DFT results

Q: What does PBEsol give for a substitutional O impurity at the F site (O(F)) in MoSrF6 in R-3, rhombohedral (4.17% O-doped) (remark: doubtful: the average over energy may be far from the value at the Fermi level itself, and can even change the other way)?
A: The electronic density of states near the Fermi level (within about 0.4 eV) is 0.418 states/eV per atom.

Q: What does LDA give for a neutral S vacancy (V(S)) (next to 1 Co and 3 Ni) in Ni4CoFeS8 in I-4m2, tetragonal (28-atom supercell)?
A: The electronic density of states near the Fermi level (within about 0.4 eV) is 0.621 states/eV per atom.

Task: estimate the HSE03 result for Mn5HfO6 in P-6, hexagonal (remark: not the ground state).
Answer: electronic density of states near the Fermi level (within about 0.4 eV) 0.127 states/eV per atom, spin polarisation in the vicinity of the Fermi level -76.47 %, maximum atom-resolved spin moment 4.460 μ_B and excess enthalpy over a mechanical mixture of P-62m HfO and P-62m MnO -118.6 meV per atom

Q: What does r2SCAN+D3(BJ)-ATM give for Hf8CN4 in R-3m, rhombohedral?
A: The electronic density of states near the Fermi level (within about 0.4 eV) is 0.417 states/eV per atom.

Q: What does LDA give for a substitutional Cd impurity at the Ga site (Cd(Ga)) in GaRh5Mg2B2 in P4/mbm, tetragonal (1 in every 4 substituted)?
A: The electronic density of states near the Fermi level (within about 0.4 eV) is 0.314 states/eV per atom.

Task: estimate the PBEsol result for AuTi3C in Pm-3m, cubic.
Answer: electronic density of states near the Fermi level (within about 0.4 eV) 0.687 states/eV per atom

Q: What does HSE06 give for Rh3Mn2Ge in P-3m1, trigonal?
A: The electronic density of states near the Fermi level (within about 0.4 eV) is 0.176 states/eV per atom, the spin polarisation in the vicinity of the Fermi level is 6.01 % and the maximum atom-resolved spin moment is 4.176 μ_B.

Q: What does PBEsol give for Pt substituting for Ag in Ag2Cu3Al8 in Cmmm (1 in 4)?
A: The electronic density of states near the Fermi level (within about 0.4 eV) is 0.262 states/eV per atom.

Task: estimate the r2SCAN+SOC result for La8Al2Ge in C2/m.
Answer: electronic density of states near the Fermi level (within about 0.4 eV) 0.988 states/eV per atom

Task: estimate the PBEsol result for a neutral Pd vacancy (V(Pd)) (4-fold site) in Pd2RbF5 in Imma, orthorhombic (32-atom supercell).
Answer: electronic density of states near the Fermi level (within about 0.4 eV) 0.358 states/eV per atom

Task: estimate the HSE06 result for a substitutional W impurity at the vanadium site (W(V)) (site 1 of 5) in RuV11 in C2/m, monoclinic (1 in every 22 substituted).
Answer: electronic density of states near the Fermi level (within about 0.4 eV) 0.937 states/eV per atom

Q: What does vdW-DF-cx give for Sr2CaTaO6 in P21/c?
A: The electronic density of states near the Fermi level (within about 0.4 eV) is 0.964 states/eV per atom.

Task: estimate the PBEsol result for TiZrTe3 in P21/m, monoclinic.
Answer: electronic density of states near the Fermi level (within about 0.4 eV) 0.689 states/eV per atom

Task: estimate the PBEsol result for Se substituting for P in YPt3P in Pm (1 in 6).
Answer: electronic density of states near the Fermi level (within about 0.4 eV) 0.471 states/eV per atom

Task: estimate the r2SCAN result for an atomically thin sheet of MoReW2S6Se2.
Answer: electronic density of states near the Fermi level (within about 0.4 eV) 0.276 states/eV per atom and mixing enthalpy ΔH_mix with respect to WMoS3Se and WReS3Se in the same 2D structure 3.045 meV per atom

Task: estimate the PBEsol result for Na3HgF6 in R3 (remark: doubtful: the average over energy may be far from the value at the Fermi level itself, and can even change the other way).
Answer: electronic density of states near the Fermi level (within about 0.4 eV) 0.550 states/eV per atom